DFT results

Formula, Symmetry, Method, Remark, Result
Pt2Ge(001), No. 139, r2SCAN meta-GGA, -, surface energy 1.1 J/m²
AgTa3S6, No. 150, r2SCAN+rVV10, -, volume 20 Å³ per atom
Zr5Ni2Sb, No. 140, r2SCAN meta-GGA, -, energy of formation -0.5 eV per atom
Ag5AlS4, No. 82, r2SCAN meta-GGA, -, density 5.81 g/cm³; energy above competing phases -6 meV/atom; cohesive energy 3.42 eV/atom
Mg12Be12Al3Si22P47, No. 1, LAK, -, volume 19 Å³ per atom
Sr6MgTh6F30(3-2-12), No. 148, r2SCAN+rVV10, perhaps lowered by a distortion, surface energy 0.8 J/m²
Ni6Hg2Cd2Zn3Al2, No. 139, r2SCAN meta-GGA, -, volume 14 Å³ per atom
Na2La2Th5, No. 164, r2SCAN+rVV10, -, energy above competing phases 24 meV/atom
Mg2CdO3(10-12), No. 164, band alignment in G0W0 (on r2SCAN's bands), -, ionisation energy by G0W0 6.55 eV; electron affinity by G0W0 at the most stable face 2.12 eV
CsCu7, No. 12, r2SCAN+rVV10, -, energy of formation 0.1 eV per atom
Ni3CrMoO8(SO4), No. 2, r2SCAN+D4, -, energy of formation -1.7 eV per atom
Ba2BeSb2, No. 72, HSE06 hybrid DFT, -, calculated band gap 0.9 eV
Pd3S2(01-12), No. 155, RPBE, -, surface energy 0.3 J/m²
CaCdMn11Al7Si11O44(AsO4), No. 1, r2SCAN+U, -, density 4.31 g/cm³; energy above competing phases 24 meV/atom
Ti3Re4Si, No. 229, r2SCAN meta-GGA, -, energy of formation -0.4 eV per atom
NaLiAl3SbTe4, No. 6, r2SCAN+rVV10, -, energy of formation -0.7 eV per atom